First-principles data

Crystal; Space group; Case; Functional; Result
trigonal NbTa2HfN4; P3m1; P3m1 atomic arrangement with 20% mixed pairs; DFT-r2SCAN; density of states within about 0.4 eV of the Fermi energy 0.218 states/eV per atom
wurtzite MnO; P63mc; no spin; DFT-PBE; density of states within about 0.4 eV of the Fermi energy 0.794 states/eV per atom
Hf2WMo3N6; P3m1; -1.6% uniaxial strain along [0001]; DFT-PBEsol; "density of states within about 0.4 eV of the Fermi energy 0.390 states/eV per atom; E_strain 5.296 meV per atom; uniaxial normal stress (compression negative) -10.13 GPa"
tetragonal NiCoRu2Si8; P4mm; -; SCAN; density of states within about 0.4 eV of the Fermi energy 0.384 states/eV per atom
orthorhombic Al8Cu2Ni5Ru; Cmmm; -; SCAN; density of states within about 0.4 eV of the Fermi energy 0.361 states/eV per atom
trigonal GaBiSe2Te; P3m1; -; rev-vdW-DF2; density of states within about 0.4 eV of the Fermi energy 0.254 states/eV per atom
monoclinic Ru3PbO8; C2/m; -; DFT-r2SCAN; density of states within about 0.4 eV of the Fermi energy 0.553 states/eV per atom
FeB-type TiSi; Pnma; -; SCAN; density of states within about 0.4 eV of the Fermi energy 0.345 states/eV per atom
monoclinic Fe2Mn; C2/m; (001) plane strained biaxially by -0.75%; DFT-PBEsol; "density of states within about 0.4 eV of the Fermi energy 1.156 states/eV per atom; maximum local spin moment 1.408 μB; average in-plane stress (tensile positive) -4.158 GPa"
trigonal GaPdLiCl6; P-31c; -; DFT-PBEsol; density of states within about 0.4 eV of the Fermi energy 0.483 states/eV per atom
CsCl-type PdMn; -; (001) in-plane biaxial strain of +1.5%, no out-of-plane cell relaxation; DFT-PBEsol; "density of states within about 0.4 eV of the Fermi energy 0.645 states/eV per atom; E_strain 4.355 meV per atom; average in-plane stress (tensile positive) 3.519 GPa"
rhombohedral Au4La3; R-3; -; DFT-r2SCAN; density of states within about 0.4 eV of the Fermi energy 0.738 states/eV per atom